First-principles data

HSE06 hybrid DFT gives the (11-20) surface of Y3Se2 [R-3c] (13.7 Å film) an electron work function of 2.6 eV.
r2SCAN meta-GGA predicts that Ir4Rh2Co2Al7Ga [C2/m] (close pair) has a shortest Ga–Ga distance of 2.938 Å.
r2SCAN meta-GGA predicts that CuAg5As2S8 [C2] has a V/N of 22 Å³/atom.
HSE06 hybrid DFT gives Bi2WO6 [C2/m] a calculated band gap of 3.0 eV.
HSE03 gives Zr<sub>3</sub>Ru<sub>2</sub>Si<sub>4</sub> [C2/m] a density of electronic states g(E) within roughly 0.4 eV on either side of the Fermi level of 0.409 states/eV per atom.
r2SCAN meta-GGA predicts that La2Cu3GaGe4 [P-4m2] has a unit cell dimension a of 4.273 Å and a cell parameter along the c axis of 10.19 Å.
optB86b-vdW predicts that a (001)-oriented TiSe<sub>2</sub> surface [Fd-3m] (12.6 Å slab) has an electron work function of 5.6 eV.
HSE06 hybrid DFT predicts that a (001)-oriented NbMo<sub>2</sub> surface [I4/mmm] (9.5 Å slab) has a density of electronic states g(E) within roughly 0.2 eV on either side of the Fermi level of 1.227 states/eV per atom.
HISS predicts that a (110)-oriented Pd<sub>2</sub>Al surface [I4/mmm] (14.5 Å slab) has a calculated band gap of 0.0 eV.
HSE06 hybrid DFT predicts that a (11-20)-oriented LiSrP surface [P-6m2] (10.6 Å slab) has a calculated band gap of 1.0 eV.
DFT (PBEsol) predicts that S<sub>N</sub> (next to 3 Hf and 3 Nb) in HfTiNbN<sub>3</sub> [P3m1] (sublattice concentration 1/27) (remark: doubtful: the result may have an error that comes from the set-up or the analysis) has a density of electronic states g(E) within roughly 0.4 eV on either side of the Fermi level of 0.403 states/eV per atom.
PET-OMAD-S (machine-learned potential) predicts that a (10-10)-oriented AgAl<sub>5</sub> surface [P-3m1] (9.9 Å slab) has a surface energy γ of 1.0 J/m2.